DFT results

When HfRhPtCu (space group Pmmm) is calculated with r2SCAN meta-GGA, the density of states at the Fermi level is 0.15 per eV per atom.

When NbNi$_{9}$Sn$_{2}$ (space group P4/mmm) is calculated with r2SCAN meta-GGA, the density of states at the Fermi level is 0.35 per eV per atom.

When Pd$_{5}$Pt$_{5}$Au$_{2}$ (space group P-1) is calculated with r2SCAN meta-GGA, the density of states at the Fermi level is 1.36 per eV per atom.

We ran r2SCAN meta-GGA on CaYAuZn (space group F-43m) and found that its density of states at the Fermi level is 0.58 per eV per atom.

We ran r2SCAN meta-GGA on CaMg$_{8}$Rh$_{4}$ (space group I4/mmm) and found that its density of states at the Fermi level is 0.37 per eV per atom.

When Mn$_{2}$ScZrS$_{6}$ (space group R3) is calculated with r2SCAN meta-GGA, the density of states at the Fermi level is 0.22 per eV per atom.

When YScGa2 (space group Amm2) is calculated with r2SCAN meta-GGA, the density of states at the Fermi level is 0.61 per eV per atom.

When Fe$_{2}$RuPt$_{9}$ (space group P4/mmm) is calculated with r2SCAN meta-GGA, the density of states at the Fermi level is 0.78 per eV per atom.

We ran r2SCAN meta-GGA on MgCuSn (space group P-62m) and found that its density of states at the Fermi level is 0.28 per eV per atom.

When Ba$_{6}$Y$_{3}$Cu$_{9}$O$_{20}$ (space group Pmmm) is calculated with r2SCAN meta-GGA, the density of states at the Fermi level is 0.27 per eV per atom.

When LaSe$_{3}$ (space group Cmcm) is calculated with r²SCAN+rVV10, the density of states at the Fermi level is 0.18 per eV per atom.

When TaO$_{2}$ (tantalum(IV) oxide) (space group I4$_{1}$/amd) is calculated with r2SCAN meta-GGA, the density of states at the Fermi level is 0.21 per eV per atom.

We ran r2SCAN meta-GGA on CuPd4Se8 (space group R-3m) and found that its density of states at the Fermi level is 0.30 per eV per atom.

We ran r2SCAN meta-GGA on Ba$_{2}$Zn$_{3}$Ga$_{4}$Sn (space group P-4m2) and found that its density of states at the Fermi level is 0.38 per eV per atom.

We ran r2SCAN meta-GGA on SrScPt2Ga (space group I-4m2) and found that its density of states at the Fermi level is 0.56 per eV per atom.

When MnRhO4 (space group P21/c) is calculated with r²SCAN+U, the density of states at the Fermi level is 0.11 per eV per atom.

We ran r2SCAN meta-GGA on Ni$_{3}$GaAl$_{2}$ (space group P4/mmm) and found that its density of states at the Fermi level is 0.41 per eV per atom.

We ran r2SCAN meta-GGA on EuAg$_{4}$In$_{8}$ (space group I4/mmm) and found that its density of states at the Fermi level is 0.35 per eV per atom.

When SrCu$_{2}$Zn$_{2}$ (space group C2/c) is calculated with r2SCAN meta-GGA, the density of states at the Fermi level is 0.42 per eV per atom.

When Hf$_{2}$TiPd$_{3}$ (space group Cmmm) is calculated with r2SCAN meta-GGA, the density of states at the Fermi level is 0.73 per eV per atom.

When Sc3FeAg (space group P21/m) is calculated with r2SCAN meta-GGA, the density of states at the Fermi level is 0.67 per eV per atom.

We ran r2SCAN meta-GGA on Gd3Pt5 (space group P-62m) and found that its density of states at the Fermi level is 0.37 per eV per atom.

We ran r2SCAN meta-GGA on PdAgAu$_{4}$ (space group P-1) and found that its density of states at the Fermi level is 0.28 per eV per atom.

We ran r2SCAN meta-GGA on Mg$_{3}$Pt$_{4}$Sn (space group I4/mmm) and found that its density of states at the Fermi level is 0.24 per eV per atom.